First-principles data

Crystal  Symmetry  Case  Theory  Remark  Result
amorphous SiO2 with 4.1 F per nm²  -  etch step (*O)2SiF2 + HF(g) + HF(g) → (*O)SiF3 + *OH + HF(g) (HF breaking the Si-O back bond, with a second HF as the proton's relay; once the site has reacted with 1 HF), at the Si that starts bonded to F at 1.56, F at 1.57, O at 1.60 and O at 1.60 Å, whose 1.60 Å bond breaks, 1.45 nm² cell  HSE06-D3(BJ)//r²SCAN+rVV10  one edge is a state of the slab's back; one patch of a glass that a learned potential made; one site of one small amorphous model; the surface is metastable, as it has a lower form  E$_{LUMO}$ − E$_{vac}$ of the slab (after the step, any gaseous product desorbed) -1.96 eV
Ga vacancy near the Al$_2$SiO$_5$/GaN(0001) interface  -  GaN side of interface 2, the N-face (000-1) of GaN facing Al$_2$SiO$_5$, 4.1 Å in, 4 N neighbours  DFT-HSE06  one site in one model; this method missed its lab check  thermodynamic charge-state transition energy (-1/-2) measured from the valence band top of amorphous Al$_2$SiO$_5$ 2.86 eV; CTL (-1/-2) depth below the a-Al$_2$SiO$_5$ CBM 2.85 eV
tetragonal rutile tin dioxide  -  Al$_{Sn}$-Ga$_{Sn}$ complex, ground-state structure at each charge state q  DFT-HSE06  not checked against measurements  relaxation volume in charge state -1 with the Fermi level at the valence band maximum -10.7 Å^3; relaxation volume in charge state -1 with the Fermi level at the conduction band minimum -19.5 Å^3
gas-phase dissociation SbMe2(tBu)⁺ → SbMe(tBu) + CH3⁺  -  -  ωB97M-V//ωB97X-D3(BJ)  not checked against measurements  energy change on dissociation at 0 K 4.71 eV
amorphous InGaZnO_x (In/Ga/Zn molar ratio 2/1/3)  -  Zn atom (bonded to 4 O; 2.80 Å from the defect) at interstitial H (charge -1; as H on metal; nearest metals Zn at 1.6 Å, Zn at 1.7 Å, Zn at 2.8 Å, Zn at 2.8 Å and Ga at 3.0 Å)  DFT-r2SCAN  such values missed their lab check; a learned potential made the glass; usually not the lowest form at this charge  electric quadrupole interaction constant C_Q(⁶⁷Zn) 23.8 MHz; EFG asymmetry parameter η 0.84
non-crystalline Al$_2$O$_3$ layer over a non-crystalline InGaZnO$_4$ underlayer  -  Zn atom (bonded to 3 O at 1.99 to 2.10 Å and 1 Ga at 2.46 Å; 1.8 Å from the defect's centre; 3.9 Å into the amorphous InGaZnO4 from the interface) at an O vacancy (charge 0; 3.9 Å into the amorphous InGaZnO4 from the interface) in a stack  r²SCAN ΔSCF on HSE06 geometries  atoms' shifts narrowly missed their lab check; one small model of the interface; includes a wider rearrangement of the stack  XPS binding-energy shift of Zn 2p from the same atom's defect-free value -0.68 eV
hydroxylated wurtzite ZnO(0001), with 5.6 bridging OH per nm²  -  Si atom (bonded to 2 N and 2 C, and to O of the surface) of intact adsorbed SiMe2(NMe2)2, coverage 0.92 per nm²  PBEsol ΔSCF on r²SCAN+rVV10 geometries  its lab check passed, but had no case like this; the slab has an unscreened polarization field; the slab's own field lowers the top's lines by roughly 0.2 eV against the substrate's; a bond of the surface opens  Si 2p3/2 core ionization energy (relative to the vacuum level of the surface with no adsorbate, calibrated using one experimental peak) 104.49 eV
a free-standing (101) film of 6 cation layers cut from rutile (P42/mnm) GeO2  -  2×1 cell, with 2 × (O replaced by NH) on each face per 46 Å² cell  r²SCAN+rVV10  not checked against measurements; sensitive to the arrangement of H  absolute vacuum-level difference between the two surfaces 0.00 eV; ionisation energy minus that of the adsorbate-free film (taken from the bulk valence band edge, mean of both sides) -0.43 eV
otherwise clean Si(001)-(2×1) surface  -  reaction CH2* → CH* + H* (decomposition of an adsorbed fragment; the group's H moves to a surface Si atom that is two bonds from its site) bridging the two atoms of one dimer (Si and Si), surface cell area 2.36 nm²  transition-state theory on RPBE//r²SCAN+rVV10  r2SCAN+rVV10 missed its lab check on barriers  log10 of k in 1/s for the activated step at a temperature of 400 °C -1.6; log10 of k in 1/s for the activated step at a temperature of 600 °C 1.8; log10 of k in 1/s for the activated step at a temperature of 800 °C 3.9; log10 of k in 1/s for the activated step at a temperature of 1000 °C 5.4
normal spinel magnesium aluminate  -  Ce$_{Al}$ center  DFT-HSE06  not checked against measurements  ZPL position for hole capture by a center of charge 0 3.83 eV; relaxation energy for hole capture in charge state 0 1.23 eV; ⟨ħω⟩ (h⁺ capture, initial q = 0) 79 meV; lower limit of the Huang-Rhys parameter for hole capture at q = 0 15.5; classical barrier ΔE$_b$ for non-radiative hole capture in the 0 charge state 1.38 eV; emission peak energy for radiative hole capture in charge state 0 2.60 eV
AlCTa$_2$  P6$_3$/mmc, no. 194  Cl$_{i}$ migration  DFT-r2SCAN  not checked against measurements  migration energy E$_m$ within the (001) plane excluding ZPE 2.43 eV; energy barrier to diffusion parallel to the (001) plane including zero-point vibrational energy 2.41 eV
H-passivated Ge(001)-(2×1)  -  reaction SnH4(g) + H* → SnH3* + H2(g) (exchange with a surface group; the two bonds swap partners) at a surface Ge atom, surface cell area 2.56 nm²  transition-state theory on rev-vdW-DF2//r²SCAN+rVV10  not checked against measurements  base-10 logarithm of the per-site rate (s⁻¹, per free site) of barrier crossing from the gas at 1 Torr and 300 °C -8.5; base-10 logarithm of the per-site rate (s⁻¹, per free site) of barrier crossing from the gas at 1 Torr and 400 °C -6.8; base-10 logarithm of the per-site rate (s⁻¹, per free site) of barrier crossing from the gas at 1 Torr and 500 °C -5.5; log10 k (s⁻¹) for barrier crossing from the adsorbed state, 300 °C -0.4; log10 k (s⁻¹) for barrier crossing from the adsorbed state, 400 °C 1.5
Rh(111) (clean surface)  -  ordered monolayer of the amine C18H39N (R-NH2 → RNH2*, R = octadecyl), grafting density 4.6 molecules/nm², 2 per simulation cell  BEEF-vdW on rev-vdW-DF2 geometries  not checked against measurements  energy change per molecule on reaction of the gas with the uncoated surface (negative if energy is released) -1.76 eV; WF of the uncoated surface 5.36 eV
GaP (F-43m) with Zn on 1.56% of the Ga sites (3.9×10²⁰ cm⁻³)  -  periodic array of neutral dopants, at the undoped r2SCAN lattice, no spin-orbit coupling  LAK on r²SCAN geometries  not checked against measurements  conduction valley offset ΔE$_L$ from the band edge (undoped host) 0.229 eV; change in L-valley energy upon doping, measured from the conduction band edge -0.004 eV; conduction valley offset ΔE$_Γ$ from the band edge (undoped host) 0.660 eV; doping-induced shift of the Γ valley relative to the conduction band edge -0.010 eV
gaseous Cr(CO)5(SMe2)  -  name: pentacarbonyl(dimethyl sulfide)chromium  G0W0@ωB97X-D3(BJ)//ωB97X-D3(BJ)  not checked against measurements  binding energy of occupied level 7, counted from the highest, with levels of like energy grouped 13.7 eV; binding energy of occupied level 8, counted from the highest, with levels of like energy grouped 14.2 eV; binding energy of occupied level 9, counted from the highest, with levels of like energy grouped 15.0 eV; binding energy of occupied level 10, counted from the highest, with levels of like energy grouped 15.0 eV; binding energy of occupied level 11, counted from the highest, with levels of like energy grouped 15.3 eV; binding energy of occupied level 12, counted from the highest, with levels of like energy grouped 15.4 eV
clean GaN(10-10) surface  -  ordered monolayer of the phosphonic acid C10H6F17O3P (R-PO(OH)2 → RPO3H* + H*, R = 1H,1H,2H,2H-perfluorodecyl, H* on a surface anion), grafting density 3.04 molecules/nm², 1 per simulation cell  rev-vdW-DF2  this kind of calculation missed its lab check; protons moved, so the layer isn't quite the equation's product  monolayer height, measured from the uncoated surface's highest atom to the molecules' highest atom with H omitted 13.9 Å